When pyrochlore Sn2Tb2O7 (at T = 600 K) is calculated with r²SCAN, the cutoff frequency for 50% of the phonon heat transport in 100 nm grains is 54 1/cm and the cutoff frequency for 90% of the phonon heat transport in 100 nm grains is 352 1/cm.
We ran r2SCAN+rVV10 on MoWSe2S2 (P3m1) and found that its vibrational free energy F_vib at T = 50 K is 45 meV atom⁻¹, its vibrational free energy F_vib at T = 100 K is 43 meV atom⁻¹, its vibrational free energy F_vib at T = 200 K is 30 meV atom⁻¹, its vibrational free energy F_vib at T = 298 K is 8 meV atom⁻¹, its vibrational free energy F_vib at T = 600 K is -100 meV atom⁻¹ and its vibrational free energy F_vib at T = 1000 K is -301 meV atom⁻¹.